According to PBEsol, ordered Ge0.5Si2.5N4 in I-4, no. 82 (-0.8% isotropic strain within the (001) plane) has a mean atomic volume of 9.8 Å³/atom. According to PBEsol, PtCdS2 in P4/mmm, no. 123 has a θD from the mean sound velocity of 272.8 K. According to HSE06@PBE, cadmium carbonate in Pnma, no. 62 (in the unit cell of SrCO3) has a theoretical band gap of 4.26 eV. At the PBE level, antiperovskite Sr3SnO in Pm-3m, no. 221 (uniaxial strain ∥ [110]: -1%) shows a mean atomic volume of 27.6 Å³/atom.